Calculated properties

According to HSE06, the (11-20) surface of Ru7Co (P-6m2) (6.7 Å film) (remark: doubtful: it includes the strain energy of another functional's geometry) has a surface energy of 3.11 J/m².
At the r2SCAN level, the (100) surface of Fe₈Ir (I4/mmm) (8.5 Å thick film) shows a surface energy of 2.48 J/m².
At the HSE06 level, the (010) surface of Y6Rh5Pd (Cmmm) (7.2 Å film) (remark: doubtful: it includes the strain energy of another functional's geometry) shows a surface energy of 1.36 J/m².
According to HSE06, the (100) surface of Ge₂Ti₂W (P4/mbm) (13.2 Å thick film) (remark: doubtful: it includes the strain energy of another functional's geometry) has a surface energy of 2.45 J/m².
According to PBEsol, the (010) surface of Hg₄MgTe₅ (R3m) (4.6 Å thick film) has a surface energy of 0.18 J/m².
According to HSE06, the (001) surface of C₃Ti₂W₂ (C2/m) (5.1 Å thick film) (remark: doubtful: it includes the strain energy of another functional's geometry) has a surface energy of 2.89 J/m².
According to SCAN+rVV10, the (100) surface of AgAu₂BaGa (I-4m2) (8.9 Å thick film) (remark: doubtful: it includes the strain energy of another functional's geometry) has a surface energy of 0.90 J/m².
At the r2SCAN level, the (11-20) surface of NSnTi₂ (P6₃/mmc) (4.7 Å thick film) shows a surface energy of 1.63 J/m².
At the HSE06 level, the (001) surface of LiAlH4 (I41/a) (7.8 Å film) shows a surface energy of 0.13 J/m².
According to LDA, the (110) surface of Ir₃Se₂Te₄ (C2/m) (11.6 Å thick film) (remark: doubtful: it includes the strain energy of another functional's geometry) has a surface energy of 1.48 J/m².
At the r2SCAN+rVV10 level, the (10-11) surface of Co2Al3 (R-3m) (9.4 Å film) (remark: doubtful: it includes the strain energy of another functional's geometry) shows a surface energy of 1.69 J/m².
At the r2SCAN level, the (11-20) surface of Cd₄MgSe₂Te₃ (R3m) (8.9 Å thick film) shows a surface energy of 0.29 J/m².
At the HISS level, the (010) surface of BiFO₂Pb (P2₁/m) (7.7 Å thick film) (remark: doubtful: it includes the strain energy of another functional's geometry) shows a surface energy of 0.24 J/m².
At the PBEsol level, the (001) surface of Ti8C2N (C2/m) (13.4 Å film) shows a surface energy of 1.99 J/m².
At the PET-OMat-S (machine-learned potential) level, the (100) surface of CsS₂V (C2/c) (10.2 Å thick film) shows a surface energy of 0.19 J/m².
At the r2SCAN level, the (110) surface of InNiPdY (F-43m) (4.6 Å thick film) shows a surface energy of 1.01 J/m².
According to PET-OMat-S (machine-learned potential), the (11-20) surface of Sc2GeN (P63/mmc) (8.0 Å film) has a surface energy of 1.27 J/m².
According to r2SCAN, the (001) surface of FePd5Cu6 (Immm) (17.2 Å film) (remark: doubtful: it includes the strain energy of another functional's geometry) has a surface energy of 1.56 J/m².
According to optPBE-vdW, the (100) surface of Gd2CuO4 (I4/mmm) (7.7 Å film) (remark: doubtful: it includes the strain energy of another functional's geometry) has a surface energy of 1.26 J/m².
According to PBEsol, the (010) surface of SrWGaO5 (C2/c) (9.1 Å film) has a surface energy of 0.59 J/m².
According to r2SCAN, the (100) surface of AsGaIn₄P₄ (I-4m2) (4.1 Å thick film) (remark: doubtful: it includes the strain energy of another functional's geometry) has a surface energy of 0.57 J/m².
At the r2SCAN+SOC level, the (11-20) surface of AlNNbTi (P-6m2) (7.5 Å thick film) shows a surface energy of 2.34 J/m².
According to PBEsol, the (100) surface of Ca₂Rh₂Zn (C2/c) (14.1 Å thick film) has a surface energy of 1.16 J/m².
According to r2SCAN+SOC, the (100) surface of SrScP (P4/nmm) (16.6 Å film) has a surface energy of 0.85 J/m².